Computed values

Cu2InGaSe4 (space group I-4), +2% uniaxial strain along [110], other dimensions held | SevenNet-0 (machine-learned potential) (remark: without LO-TO splitting) | ω_max(Γ): 202 cm-1